We ran r²SCAN+rVV10 on the band of the O-H stretch of hydrogen-bonded OH bonded to Si (the higher in wavenumber of 2 such; one mode per cell) at the reacting site after the step O-H* + O-Hf(C5H5)(NMe2)2* → (O)2Hf(C5H5)(NMe2)* + HNMe2 (earlier: HfCp(NMe2)3 binds at O-H and loses NMe2 as HNMe2) on amorphous SiO2 slab bearing 4.1 OH per square nanometer of surface (supercell cross-section 1.5 nm²) (remark: such values missed their lab check in r2SCAN+rVV10; one small patch, and a learned potential made the glass; the product may have lower forms; rough for a hydrogen-bonded group) and found that its anharmonic wavenumber estimated from a Morse potential is 3083 cm⁻¹.

We ran r²SCAN+rVV10 on the band of the antisymmetric N-H stretch of hydrogen-bonded NH2 bonded to Si (one mode per cell) at the reacting site after the step N-H* + Hf(NEtMe)4 → N-Hf(NEtMe)3* + HNEtMe on (0001) surface of β-Si3N4 bearing 6.0 NH2 and 6.0 NH per square nanometer (supercell cross-section 1.5 nm²) (remark: such values missed their lab check in r2SCAN+rVV10; the product may have lower forms; rough for a hydrogen-bonded group) and found that its anharmonic wavenumber estimated from a Morse potential is 3405 cm⁻¹.

When the band of the O-H stretch of weakly hydrogen-bonded OH bonded to two Hf (2 modes per cell) at the reacting site after the step O-H* + HfCl4 → O-HfCl3* + HCl on hydroxylated m-HfO2(001) (7.6 μ-OH per nm²) (supercell cross-section 1.1 nm²) is calculated with r²SCAN+rVV10 (remark: such values missed their lab check in r2SCAN+rVV10; the product may have lower forms; rough for a hydrogen-bonded group), the anharmonic wavenumber estimated from a Morse potential is 3544 cm⁻¹.

When the band of the O-H stretch of hydrogen-bonded OH bonded to two Al and Hf (one mode per cell) at the reacting site after the step O-H* + Hf(OMe)4 → O-Hf(OMe)3* + MeOH on hydroxylated α-Al2O3(0001) surface with 15.3 bridging OH groups per nm² (supercell cross-section 1.4 nm²) is calculated with r²SCAN+rVV10 (remark: such values missed their lab check in r2SCAN+rVV10; the product may have lower forms; rough for a hydrogen-bonded group), the anharmonic wavenumber estimated from a Morse potential is 3427 cm⁻¹.

When the band of the O-H stretch of hydrogen-bonded OH2 bonded to Ga (the 3rd highest in wavenumber of 5 such; one mode per cell) on GaN(0001) surface with 75% of the surface Ga sites terminated by OH and 25% by H2O (supercell cross-section 1.0 nm²) is calculated with r²SCAN+rVV10 (remark: the slab has an unscreened polarization field; rough for a hydrogen-bonded group), the anharmonic wavenumber estimated from a Morse potential is 2601 cm⁻¹.

We ran r²SCAN+rVV10 on the band of the N-H stretch of weakly hydrogen-bonded NH bonded to Al and Si (one mode per cell) at the reacting site after the step N-H* + SiMe3(NMe2) → N-SiMe3* + HNMe2 on AlN(10-10) surface with each top-layer Al capped by one NH2 and each top-layer N by one H (supercell cross-section 0.9 nm²) (remark: the product may have lower forms; rough for a hydrogen-bonded group) and found that its anharmonic wavenumber estimated from a Morse potential is 3230 cm⁻¹.